Within r²SCAN, In4Ga2As3Sb3 [P3m1] (+1% uniaxial strain along [1-100], other dimensions held) is found to have a lowest zone-centre optic mode frequency (negative when imaginary) of 25.86 cm⁻¹.
Within PBEsol, Ag2ZnSnS4 [I-4] (at 4 GPa) is found to have a lowest zone-centre optic mode frequency (negative when imaginary) of 10.76 cm⁻¹.
ZrS [I4_1md, no. 109] was studied in r²SCAN, where its lowest zone-centre optic mode frequency (negative when imaginary) equals 161.5 cm⁻¹.
Within PET-OMat-S+D3(BJ) (machine-learned potential), VNO2F6 [Cmmm, no. 65] (at a pressure of 2 GPa) is found to have a lowest zone-centre optic mode frequency (negative when imaginary) of 43.15 cm⁻¹.
Within PBEsol, LiRu2Si [Fm-3m, no. 225] (using the LiCo2Si cell parameters) is found to have a lowest zone-centre optic mode frequency (negative when imaginary) of 273.5 cm⁻¹.
NbGa [Cmcm] was studied in HSE06, where its lowest zone-centre optic mode frequency (negative when imaginary) equals 89.63 cm⁻¹.
Y2AgSi [Fm-3m, no. 225] was studied in WC, where its lowest zone-centre optic mode frequency (negative when imaginary) equals 99.67 cm⁻¹.
Within HSE06, MoNi3Al2 [P4/mmm, no. 123] is found to have a lowest zone-centre optic mode frequency (negative when imaginary) of 129.4 cm⁻¹.
Within SevenNet-0+D3(BJ) (machine-learned potential), ScAsO3 [R3m] is found to have a lowest zone-centre optic mode frequency (negative when imaginary) of 143.0 cm⁻¹.
Ba2InTaO6 [Fm-3m, no. 225] was studied in r2SCAN+D3(BJ)-ATM, where its lowest zone-centre optic mode frequency (negative when imaginary) equals 67.36 cm⁻¹, its mean high-frequency relative permittivity equals 4.344, its isotropically averaged refractive index n(λ → ∞) equals 2.084 and its ne − no equals 0.000.
HfAgCu [I4mm, no. 107] was studied in HSE06, where its lowest zone-centre optic mode frequency (negative when imaginary) equals 125.0 cm⁻¹.
Within PBEsol, NbMoSi [Ima2] is found to have a lowest zone-centre optic mode frequency (negative when imaginary) of 148.4 cm⁻¹, an e-ph coupling constant of 0.626 and an electronic mean free path ℓ at room temperature of 3.023 nm.
Sc3C2 [P-3m1, no. 164] was studied in PBEsol, where its lowest zone-centre optic mode frequency (negative when imaginary) equals 132.2 cm⁻¹.
Lu2Rh2Sb [Immm] was studied in PBEsol, where its lowest zone-centre optic mode frequency (negative when imaginary) equals 76.60 cm⁻¹, its e-ph coupling constant equals 0.430 and its electronic mean free path ℓ at room temperature equals 5.836 nm.
Within MACE-MPA-0 (machine-learned potential), FeCo2PdN [P4/mmm, no. 123] (sheared by +3.38% between the [110] and [001] axes) is found to have a lowest zone-centre optic mode frequency (negative when imaginary) of 83.15 cm⁻¹.
LiTaIrAl [F-43m] (+4.5% biaxial strain in the (001) plane) was studied in r2SCAN+D3(BJ), where its lowest zone-centre optic mode frequency (negative when imaginary) equals 149.5 cm⁻¹.
CdHg3STe3 [Amm2, no. 38] (+1.6% biaxial (001) strain at constant perpendicular cell length) was studied in PBEsol, where its lowest zone-centre optic mode frequency (negative when imaginary) equals 18.50 cm⁻¹.
Within PBEsol, LaBiAl2O6 [Imm2, no. 44] (uniaxial [100] strain of +3%, laterally clamped) (remark: doubtful: this method may have relaxed the cell to another structure than the given one) is found to have a lowest zone-centre optic mode frequency (negative when imaginary) of 16.79 cm⁻¹.
Cu2CdSiSe2Te2 [Fmm2, no. 42] was studied in PET-OMAD-S (machine-learned potential), where its lowest zone-centre optic mode frequency (negative when imaginary) equals 39.47 cm⁻¹, its lattice thermal conductivity (κxx + κyy + κzz)/3 at room temperature equals 3.087 W/m·K and its isotopically pure lattice thermal conductivity κ_pure at room temperature, averaged over x, y and z equals 3.129 W/m·K.
Within r²SCAN, MgPtPd2 [P4/mmm] (+1% biaxial strain in the (001) plane) is found to have a lowest zone-centre optic mode frequency (negative when imaginary) of 120.3 cm⁻¹.
V2Co3Ni [Cmmm, no. 65] (at a pressure of 2.5 GPa) was studied in PET-OMat-S (machine-learned potential), where its lowest zone-centre optic mode frequency (negative when imaginary) equals 136.7 cm⁻¹.
Within PET-OMAD-S+D3(BJ) (machine-learned potential), BiTlSe3 [R3m, no. 160] is found to have a lowest zone-centre optic mode frequency (negative when imaginary) of 44.92 cm⁻¹.
Within Stillinger-Weber (force field), Cd4ZnS3Se2 [Imm2, no. 44] is found to have a lowest zone-centre optic mode frequency (negative when imaginary) of 67.65 cm⁻¹.
Within r²SCAN, Ni6InSb [P-6m2, no. 187] is found to have a lowest zone-centre optic mode frequency (negative when imaginary) of 99.93 cm⁻¹.